SrAl2GeO6 (space group No. 123), external pressure of 2 GPa by r2SCAN meta-GGA → near-Fermi-level density of states (DOS, window half-width ≈ 0.2 eV) 0.651 states/eV per atom
rock-salt HfN (space group Fm-3m) by rSCAN → near-Fermi-level density of states (DOS, window half-width ≈ 0.2 eV) 0.289 states/eV per atom, avg. Fermi velocity vF 11.37 10⁵ m/s
Sn3Sb2 (space group No. 224), +2% (001) biaxial strain by DFT (PBE) (remark: doubtful: the k-mesh, or the interpolation on it, may be too coarse) → near-Fermi-level density of states (DOS, window half-width ≈ 0.2 eV) 0.351 states/eV per atom
Mg2Al5 (space group No. 139) by DFT (PBEsol) → near-Fermi-level density of states (DOS, window half-width ≈ 0.2 eV) 0.393 states/eV per atom
PtWSe4 (space group No. 10), external pressure of 1 GPa by optB88-vdW → near-Fermi-level density of states (DOS, window half-width ≈ 0.2 eV) 0.561 states/eV per atom
Fe2CoPd5 (space group P4/mmm) by BLYP → near-Fermi-level density of states (DOS, window half-width ≈ 0.2 eV) 0.681 states/eV per atom, spin polarization around the Fermi energy -59.87 %, highest spin moment of any atom 3.152 μB
ScP2S4Cl (space group No. 123) by DFT (PBEsol) → near-Fermi-level density of states (DOS, window half-width ≈ 0.2 eV) 0.279 states/eV per atom
HfZrCuAl (space group No. 216) by DFT (PBE) → near-Fermi-level density of states (DOS, window half-width ≈ 0.2 eV) 1.679 states/eV per atom, avg. Fermi velocity vF 2.273 10⁵ m/s
Ti3HfCN3 (space group No. 38), +2.25% (100) biaxial strain, out-of-plane dimension fixed by DFT (PBE) → near-Fermi-level density of states (DOS, window half-width ≈ 0.2 eV) 0.395 states/eV per atom, strain energy 19.05 meV per atom, average in-plane stress (tensile positive) 12.66 GPa
Ge2SSe3 (space group P3m1) by r2SCAN+rVV10 → near-Fermi-level density of states (DOS, window half-width ≈ 0.2 eV) 0.138 states/eV per atom
TaNbSi2 (space group R-3m), at 12 GPa by optB88-vdW → near-Fermi-level density of states (DOS, window half-width ≈ 0.2 eV) 0.616 states/eV per atom, avg. Fermi velocity vF 5.155 10⁵ m/s
FePt9 (space group P-6m2) by DFT (PBEsol) → near-Fermi-level density of states (DOS, window half-width ≈ 0.2 eV) 1.510 states/eV per atom, spin polarization around the Fermi energy -0.58 %, highest spin moment of any atom 2.934 μB
Pd6SiGe2 (space group P3), +0.8% biaxial strain in the (0001) plane by DFT-LDA → near-Fermi-level density of states (DOS, window half-width ≈ 0.2 eV) 0.224 states/eV per atom
HfNi2Si2 (space group No. 139), +1% (100) biaxial strain by DFT (PBEsol) → near-Fermi-level density of states (DOS, window half-width ≈ 0.2 eV) 0.533 states/eV per atom, strain energy 2.261 meV per atom, average in-plane stress (tensile positive) 2.776 GPa
MnWF6 (space group No. 148), -1.6% (0001) biaxial strain by DFT (PBE) → near-Fermi-level density of states (DOS, window half-width ≈ 0.2 eV) 0.817 states/eV per atom, spin polarization around the Fermi energy -100 %, highest spin moment of any atom 4.517 μB
Hf2TiNb2N5 (space group No. 71), +2.25% (010) biaxial strain by LDA (VWN) → near-Fermi-level density of states (DOS, window half-width ≈ 0.2 eV) 0.436 states/eV per atom
ZrNbCN (space group No. 123), -0.5% (001) biaxial strain by LDA (VWN) → near-Fermi-level density of states (DOS, window half-width ≈ 0.2 eV) 0.353 states/eV per atom, avg. Fermi velocity vF 7.949 10⁵ m/s
BAl3Sb4 (space group No. 25), external pressure of 3 GPa by DFT (PBEsol) → near-Fermi-level density of states (DOS, window half-width ≈ 0.2 eV) 0.311 states/eV per atom
TlInSSe (space group P4/mmm), +3.6% biaxial strain in the (100) plane, other dimensions held by DFT (PBE) → near-Fermi-level density of states (DOS, window half-width ≈ 0.2 eV) 0.573 states/eV per atom, avg. Fermi velocity vF 6.469 10⁵ m/s, strain energy 19.86 meV per atom, average in-plane stress (tensile positive) 3.191 GPa
Fe2Co2PtNi (space group No. 38), +2.4% (010) biaxial strain, out-of-plane dimension fixed by DFT (PBEsol) → near-Fermi-level density of states (DOS, window half-width ≈ 0.2 eV) 0.912 states/eV per atom, spin polarization around the Fermi energy -59.74 %, highest spin moment of any atom 2.794 μB, average in-plane stress (tensile positive) 10.25 GPa
B11 TiCu by DFT (PBE) → near-Fermi-level density of states (DOS, window half-width ≈ 0.2 eV) 0.618 states/eV per atom, avg. Fermi velocity vF 3.670 10⁵ m/s, energy relative to the CuPt-type phase -248.5 meV per atom
TaRu (space group P4/mmm), +2% biaxial strain in the (001) plane by DFT-LDA → near-Fermi-level density of states (DOS, window half-width ≈ 0.2 eV) 1.079 states/eV per atom, avg. Fermi velocity vF 4.538 10⁵ m/s, strain energy 13.65 meV per atom, average in-plane stress (tensile positive) 6.199 GPa
MnBC (space group P-6m2) by DFT (PBEsol) → near-Fermi-level density of states (DOS, window half-width ≈ 0.2 eV) 0.318 states/eV per atom, avg. Fermi velocity vF 4.666 10⁵ m/s, spin polarization around the Fermi energy -40.85 %, highest spin moment of any atom 3.385 μB
ZnSiAs2 (space group P4/mmm) by PBE+SOC → near-Fermi-level density of states (DOS, window half-width ≈ 0.2 eV) 0.439 states/eV per atom
PbBi (space group P4/mmm), -1% biaxial strain in the (110) plane by DFT (PBEsol) → near-Fermi-level density of states (DOS, window half-width ≈ 0.2 eV) 0.513 states/eV per atom, avg. Fermi velocity vF 11.37 10⁵ m/s, average in-plane stress (tensile positive) -0.379 GPa
TaHf2NbGe4 (space group No. 47), +2.4% (001) biaxial strain, out-of-plane dimension fixed by PBE+D3(BJ) → near-Fermi-level density of states (DOS, window half-width ≈ 0.2 eV) 0.509 states/eV per atom, strain energy 17.41 meV per atom, average in-plane stress (tensile positive) 6.455 GPa
NbMo (space group No. 65) by revPBE → near-Fermi-level density of states (DOS, window half-width ≈ 0.2 eV) 0.645 states/eV per atom, avg. Fermi velocity vF 7.313 10⁵ m/s
NbTi2TaSi4 (space group Pmmm), at 16 GPa by SCAN → near-Fermi-level density of states (DOS, window half-width ≈ 0.2 eV) 0.450 states/eV per atom
trigonal platinum dibismuthide (space group No. 157), -4.5% (0001) biaxial strain by r2SCAN meta-GGA (remark: doubtful) → near-Fermi-level density of states (DOS, window half-width ≈ 0.2 eV) 0.272 states/eV per atom, strain energy 38.77 meV per atom
ScAg2 (space group No. 139), lattice parameters set to ScCu2 values by DFT (PBEsol) → near-Fermi-level density of states (DOS, window half-width ≈ 0.2 eV) 0.327 states/eV per atom, avg. Fermi velocity vF 5.635 10⁵ m/s
HfTiN2 (space group No. 187), -2% (11-20) biaxial strain by DFT (PBE) → near-Fermi-level density of states (DOS, window half-width ≈ 0.2 eV) 0.232 states/eV per atom
Ti2Si3C3Sn2 (space group No. 160) by DFT-LDA → near-Fermi-level density of states (DOS, window half-width ≈ 0.2 eV) 0.518 states/eV per atom, spin polarization around the Fermi energy 6.29 %, highest spin moment of any atom 0.467 μB